Within DFT-r2SCAN, monoclinic O4VZr [P2/c, #13] (bands: r2scan) is found to have a frontier d-band width W of 1.51 eV, a dominant hopping parameter t for the frontier d bands of 0.154 eV and a spread of the on-site energies of the frontier d orbitals of 0.76 eV.